Simulation summary

Crystal  Symmetry  Theory  Remark  Result
Cr3Fe  Pm-3n  HSEsol  doubtful  mean density of states in a window of roughly ±0.2 eV centred on EF 1.017 states/eV per atom; Hill-averaged shear modulus GH 132.8 GPa; E_VRH 350.4 GPa; C11 568.3 GPa; C12 199.6 GPa; C44 106.4 GPa
C15b Laves phase CaMgNi4  -  MN12-SX  -  mean density of states in a window of roughly ±0.2 eV centred on EF 0.408 states/eV per atom